## low-density amorphous structure of InGaZnO4 at 5.53 grams per cubic centimetre, Ga atom (bonded to 4 O at 1.81 to 1.88 Å) (the lower in coupling of 2 such), defect-free, quenched sample 8
LAK on r2SCAN geometries results
remark: such values missed their lab check; a learned potential made the glass; the sign means little, as η is near 1
gallium-71 quadrupolar coupling C_Q: -11.7 MHz

## rutile TiO2 in P42/mnm, interstitial Mg, with the pure elements as reservoirs
rev-vdW-DF2 with HSE06 band edges results
remark: a lower state may be missing; not checked against measurements
midgap formation energy: -3.34 eV
preferred defect charge q with the electron chemical potential at mid-gap: 2 e

## gaseous Y(EtCp)3
PBE0-D3(BJ) results
shortest centre–ligand Y–C bond length: 2.646 Å
d_max(Y-C), center to ligand: 2.713 Å
IAO charge on the central Y: 1.24 e
q(Y) of the central atom from Bader analysis: 1.94 e

## Σ21 (111) twist grain boundary in fluorite CoSi2
r2SCAN meta-GGA results
remark: may include another fault beside the boundary; a lower structure may exist
maximum interstitial hole radius (hole center to nearest nucleus): 2.29 Å

## a-InZnO (In:Zn = 1:2), Zn atom (neighbours O at 2.02, 2.04, 2.07, 2.11 and 2.13 Å; nearest metal Zn at 2.81 Å; 3.73 Å from the defect) at interstitial H (charge 0; as H on metal; nearest metals Zn at 1.7 Å, In at 2.1 Å, In at 2.5 Å, Zn at 2.9 Å and Zn at 3.0 Å)
HSE06 on r2SCAN geometries results
remark: a learned potential made the glass; the structure isn't a minimum in HSE06; the isotropic part lacks core polarization; this form is never the stable one in HSE06
A_iso(⁶⁷Zn): -7.7 MHz
⁶⁷Zn hyperfine tensor eigenvalue closest to zero: -6.6 MHz
intermediate-magnitude principal component of the zinc-67 hyperfine interaction: -8.0 MHz
principal ⁶⁷Zn HFCC (largest in magnitude): -8.6 MHz

## bare Ru(0001), C atom (bonded to 2 H and 2 C; 3.7 Å above the adsorbate-free surface's top heavy atom; one of 3 alike) of intact adsorbed HexSH, coverage 0.99 per nm²
RPBE ΔSCF on r2SCAN+rVV10 geometries results
remark: its lab check passed, but had no case like this; at best metastable, as a reacted form is lower
EB(C 1s) (EF = 0, calibrated to one experimental line): 284.47 eV

## free-standing (110) slab of polar orthorhombic (Pca21) ZrO2 with 8 cation layers, polar axis c, with 2 H2O taken up on each face per 37 Å² cell
r2SCAN+rVV10 results
remark: not checked against measurements; sensitive to the arrangement of H; the k-mesh can miss a band edge
electron affinity from the bulk CBM, averaged over both surfaces: 2.29 eV

## 4H-SiC(000-1) covered with H, reaction AlCH3(g) + H* → AlH(CH3)* (insertion in a surface bond) at a surface C atom, 0.98 nm² cell
r2SCAN+rVV10 results
Bader charge on the reacting C atom in the transition state: -2.56 e
Bader charge on the reacting H atom in the transition state: -0.40 e
Bader charge on the reacting Al atom in the transition state: 1.54 e

## a-InGaZnO (In:Ga:Zn = 1:1:4), O atom (neighbours Ga at 1.84 Å (which has 3 O), Zn at 1.96 Å (4 O), In at 2.07 Å (6 O); 3.0 Å from the defect) at an O vacancy (charge 0; the missing O was bonded to 1 Ga and 2 Zn; nearest metals Zn at 1.5 Å, Ga at 1.6 Å, Zn at 1.8 Å, Zn at 3.4 Å and In at 3.6 Å)
LAK ΔSCF on r2SCAN geometries results
remark: not checked against measurements; a learned potential made the glass
O 1s binding energy relative to the average for oxygen in the defect-free film: -0.55 eV

## amorphous In-Ga-Zn oxide (In:Ga:Zn = 1:3:2), Ga atom (bonded to 4 O at 1.82 to 1.85 Å), defect-free, quenched sample 5
LAK on r2SCAN geometries results
remark: such values missed their lab check; a learned potential made the glass
gallium-71 quadrupolar coupling C_Q: -6.7 MHz

## nickel monoaluminide in Pm-3m, in tension along [110], other stresses relaxed
r2SCAN meta-GGA results
remark: past the first instability in r2SCAN
E_strain at tensile strain ε = 10%: 74.8 meV atom⁻¹
E_strain at tensile strain ε = 12.5%: 112.1 meV atom⁻¹
E_strain at tensile strain ε = 15%: 153.9 meV atom⁻¹
E_strain at tensile strain ε = 17.5%: 199.2 meV atom⁻¹
E_strain at tensile strain ε = 20%: 246.6 meV atom⁻¹
E_strain at tensile strain ε = 22.5%: 294.6 meV atom⁻¹

## the bcc W(110) / about 10 Å of melt-quenched Ti2ON / bcc W(110) junction, the lowest in energy of 3 small samples, listed from the bottom up, close-packed rows parallel
LDA + Landauer transport results
remark: the same calculation in r2SCAN missed its lab check on sharp joins of pure metals; a learned potential made the glass; the film has reacted with the leads; its magnetic state is unsure
spin-up RA product: 9.94 fΩ m²
spin-down RA product: 9.94 fΩ m²

## perovskite SrTiO3 with 4 Ca for Sr in 8 formula units, one quasi-random cell, (111) film at 0% biaxial strain, space group P1, pseudocubic axes a ≤ b ≤ c
PBEsol on r2SCAN+rVV10 geometries results
remark: not checked against measurements
average Born effective charge of Sr along the a axis: 2.48 e
mean Born charge of strontium in the b direction: 2.54 e
mean Z*cc(Sr): 2.65 e
average Born effective charge of Ca along the a axis: 2.58 e
mean Born charge of calcium in the b direction: 2.53 e
mean Z*cc(Ca): 2.47 e

## W(110) whose terrace holds 8.0 F atoms per nm², etch step *WO2 + *F → WO2F(g) (the W is an adatom, and takes F from the terrace), 1.13 nm² cell
RPBE//r2SCAN+rVV10 results
remark: not checked against measurements; a higher saddle may lie on the way
barrier height: 1.04 eV
reverse barrier height referenced to the adsorbed products: 1.11 eV

## a single Co adatom on one layer of pseudomorphic Nb on Mo(110)
r2SCAN+rVV10 results
remark: functionals disagree on its spin; the added element's arrangement is assumed
minimum adatom–Nb distance in the ground-state adsorption geometry: 2.47 Å
height above the topmost atom of the clean surface at the most stable adsorption site: 1.87 Å
Bader partial charge at the energetically preferred site: -0.49 e
absolute Hirshfeld spin moment of the adatom at its most stable site: 1.81 Bohr magnetons

## non-crystalline As2Se3, reaction As-As + H2O → As-OH + H-As of one molecule with one As-As bond, at the bond with the lowest transition state found
r2SCAN+rVV10 results
remark: barely checked against measurements; a learned potential made the glass; probably about 0.2 eV too low, to judge by coupled cluster on molecules; a higher saddle may lie on the way
barrier to reaction from the molecule's energetically most favourable state beside the bond: 1.23 eV